At the r²SCAN on r²SCAN+rVV10 geometries level, a free-standing α-Al₂O₃(011̄2) slab (corundum, R3̄c) with 8 cation layers (indexed on a 4.8 × 4.8 × 13.0 Å cell, 2×2 cell, bare, doped with 1 Y for Al per 97 Å² cell, dopants in the second cation layer) (remark: not checked against measurements) shows a solution energy (taking up bixbyite Y2O3 and giving off corundum) of 1.871 eV per Y and an E_vac offset change vs. undoped film (dopant-side face − far face) of 0.08 eV.
At the r²SCAN on r²SCAN+rVV10 geometries level, a free-standing (101) film of 6 cation layers cut from tetragonal (P42/nmc) Hf0.5Zr0.5O2 (indexed on a 3.6 × 3.6 × 5.2 Å cell, Hf and Zr in alternate planes, bare, doped with 2 Y for Hf and 1 O vacancy per 45 Å² cell, dopants in the second cation layer) (remark: not checked against measurements) shows a dissolution energy of bixbyite Y₂O₃ with displaced host cations forming monoclinic HfO₂ of -0.717 eV per Y and an E_vac offset change vs. undoped film (dopant-side face − far face) of -1.11 eV.
At the r²SCAN on r²SCAN+rVV10 geometries level, a free-standing (1̄11) slab of monoclinic (P21/c) HfO₂ with 6 cation layers (bare, doped with 1 Y for Hf and 1 interstitial H per 44 Å² cell, dopants in the outermost cation layer) (remark: not checked against measurements) shows a solution energy (taking up bixbyite Y2O3 and H2O and giving off monoclinic HfO2) of -1.725 eV per Y and an E_vac offset change vs. undoped film (dopant-side face − far face) of -0.99 eV.
At the PBEsol on r²SCAN+rVV10 geometries level, a free-standing (1̄11) slab of monoclinic (P21/c) ZrO₂ with 6 cation layers (2 Zr replaced by Y in the middle of the film, with 1 O vacancy, per 44 Å² cell, no adsorbates) (remark: not checked against measurements) shows a dissolution energy of bixbyite Y₂O₃ with displaced host cations forming monoclinic ZrO₂ of 0.661 eV per Y and a magnitude of the dopant-induced change in the vacuum potential step across the slab of 0.36 eV.